crystal	symmetry	system	functional	remark	result
Ca$_{2}$P$_{3}$Pd$_{2}$Pt$_{2}$	#119	-	vdW-DF3-opt2	-	average DOS within approximately ±0.2 eV of the Fermi level 0.410 states/eV per atom
CuRh$_{5}$(010) surface	#12	7.5-Å-thick slab	WC	-	average DOS within approximately ±0.2 eV of the Fermi level 1.793 states/eV per atom
BiIn	-	(010)-oriented slab, around 8 Å in thickness, indices relative to the ordered structure's axes, outermost In exchanged for Ga	DFT (r2SCAN)	doubtful	average DOS within approximately ±0.2 eV of the Fermi level 0.579 states/eV per atom
B$_{2}$CoFe$_{2}$	#127	-	PBEsol+SOC	-	average DOS within approximately ±0.2 eV of the Fermi level 0.925 states/eV per atom; highest spin moment of any atom 1.611 μB; magnitude of the largest atomic orbital magnetic moment 0.033 μB